Computed values

Q: What does LDA give for rhombohedral ordered Sn0.3Si0.7 [#160] (with the lattice vectors of Ge3Si7)?
A: The average DOS within approximately ±0.2 eV of the Fermi level is 0.107 states/eV per atom.

Q: What does r2SCAN give for rhombohedral GaLaPt2 [#166]?
A: The average DOS within approximately ±0.2 eV of the Fermi level is 0.519 states/eV per atom, the avg. Fermi velocity vF is 5.790 10⁵ m/s, the directionally averaged bare plasma frequency is 5.556 eV, the Drude ħω_p (ab-plane component) is 6.107 eV, the Drude plasma energy ħω_p along the c axis is 4.245 eV and the direction-averaged ρλ is 11.25 10⁻¹⁶ Ω m².

Q: What does LDA give for Sc2SiS [R-3m]?
A: The average DOS within approximately ±0.2 eV of the Fermi level is 0.334 states/eV per atom and the avg. Fermi velocity vF is 4.159 10⁵ m/s.

Q: What does MGGAC give for cubic F6InSr [#225]?
A: The average DOS within approximately ±0.2 eV of the Fermi level is 2.274 states/eV per atom.